Calculated properties

compound, symmetry, method, remark, isotropic average of the lattice thermal conductivity tensor at 300 K [W/m·K], phonon thermal conductivity κph in the plane normal to c at 300 K [W/m·K], phonon thermal conductivity along the c-axis at 300 K [W/m·K], isotropic average of the lattice thermal conductivity tensor at 300 K in the absence of isotopic disorder [W/m·K]
CaSnTe2, R-3m, PET-OMat-S (machine-learned potential), doubtful, 1.880, 1.878, 1.884, 1.907